First-principles data

| formula | symmetry | system | theory | remark | result |
|---|---|---|---|---|---|
| Ga₃NAsSb | Imm2, no. 44 | - | SCAN+rVV10 | - | electronic density of states near the Fermi level (within about 0.2 eV) 0.175 states/eV per atom |
| InCuPd₄ | C2/m, no. 12 | (100) slab, 12.5 Å thick film | HSE06 | - | electronic density of states near the Fermi level (within about 0.2 eV) 0.289 states/eV per atom |
| CuMoTiHf | P4mm, no. 99 | (110) slab, 9.1 Å thick film | mTASK | - | electronic density of states near the Fermi level (within about 0.2 eV) 0.752 states/eV per atom |
| NbTi | Pm3̄m, no. 221 | - | r²SCAN | - | electronic density of states near the Fermi level (within about 0.2 eV) 1.961 states/eV per atom; mean carrier speed at the Fermi energy 3.914 10⁵ m/s |
| InRh₃ | I4/mmm, no. 139 | (100) slab, 7.9 Å thick film | HISS | - | electronic density of states near the Fermi level (within about 0.2 eV) 0.579 states/eV per atom |
| Au₅Pd₄ | I4/mmm, no. 139 | (100) slab, 17.0 Å thick film | HSE06 | - | electronic density of states near the Fermi level (within about 0.2 eV) 0.282 states/eV per atom |
| CuPt₄Nb₅ | P4/mmm, no. 123 | (110) slab, 5.9 Å thick film | SG4 | doubtful | electronic density of states near the Fermi level (within about 0.2 eV) 0.929 states/eV per atom |
| RuCo4Ni2 | I4mm | (100) surface, 5.0 Å film | BEEF-vdW | doubtful: the cells may differ in a second way, such as a distortion that only some of them made, so their differences needn't come from the stated change | electronic density of states near the Fermi level (within about 0.2 eV) 1.376 states/eV per atom; spin polarization around the Fermi energy -51.80 %; maximum local spin moment 1.843 μ_B |
| InZr₂N | Cmcm, no. 63 | (001) slab, 9.2 Å thick film | GGA-PBEsol | - | electronic density of states near the Fermi level (within about 0.2 eV) 0.568 states/eV per atom |
| Al₃CuY₂ | Cm, no. 8 | (010) slab, 8.9 Å thick film | r²SCAN | doubtful | electronic density of states near the Fermi level (within about 0.2 eV) 0.599 states/eV per atom |
| Mo₂V₆Nb | - | (001) slab, ≈9-Å-thick layer with the outermost V substituted by Ti, indices in the ordered crystal's lattice basis | vdW-DF-cx | - | electronic density of states near the Fermi level (within about 0.2 eV) 1.236 states/eV per atom |
| MoW₄Ta₂ | Cm, no. 8 | (010) slab, 11.2 Å thick film | vdW-DF-C09 | - | electronic density of states near the Fermi level (within about 0.2 eV) 0.674 states/eV per atom |
| Ga₄Co₂Zr₃ | C2/m, no. 12 | - | r²SCAN | - | electronic density of states near the Fermi level (within about 0.2 eV) 0.612 states/eV per atom |
| ReOF₂ | C2/m, no. 12 | - | GGA-PBEsol | - | electronic density of states near the Fermi level (within about 0.2 eV) 0.206 states/eV per atom |
| CoFe₇ | I4/mmm, no. 139 | (100) slab, 9.9 Å thick film | r²SCAN | - | electronic density of states near the Fermi level (within about 0.2 eV) 0.722 states/eV per atom; maximum local spin moment 3.008 μ_B |
| CuScMg₂ | I4/mmm, no. 139 | (100) slab, 8.9 Å thick film | GGA-PBEsol | - | electronic density of states near the Fermi level (within about 0.2 eV) 0.795 states/eV per atom |
| Sn₂Si₅C | Cm, no. 8 | (010) slab, 9.6 Å thick film | GGA-PBEsol | - | electronic density of states near the Fermi level (within about 0.2 eV) 0.249 states/eV per atom |
| In₆TiSc₅ | Immm, no. 71 | (001) slab, 6.6 Å thick film | r²SCAN | - | electronic density of states near the Fermi level (within about 0.2 eV) 0.860 states/eV per atom; spin polarization around the Fermi energy 4.44 %; maximum local spin moment 1.522 μ_B |
| Zr4TaN4 | I4/m | (001) surface, 4.6 Å film | HSE06 | - | electronic density of states near the Fermi level (within about 0.2 eV) 0.354 states/eV per atom |
| Zn₃Au₂ | Fdd2, no. 43 | (100) slab, 4.6 Å thick film | GGA-PBEsol | - | electronic density of states near the Fermi level (within about 0.2 eV) 0.379 states/eV per atom |
| IrPt4Pd3 | I4/mmm | - | LDA | - | electronic density of states near the Fermi level (within about 0.2 eV) 1.565 states/eV per atom |
| GaZnAg | - | (112̄0) slab, roughly 9 Å in thickness, outermost Ag sites occupied by Cu | HSE06 | doubtful | electronic density of states near the Fermi level (within about 0.2 eV) 0.251 states/eV per atom |
| AlAuTi | I4mm, no. 107 | (110) slab, 8.3 Å thick film | v2-sregTM | - | electronic density of states near the Fermi level (within about 0.2 eV) 0.906 states/eV per atom |
| LaNi2SnP | - | (100) film, about 11 Å thick (on the ordered crystal's own axes), with Y for the outermost La | GGA-PBEsol | - | electronic density of states near the Fermi level (within about 0.2 eV) 0.704 states/eV per atom |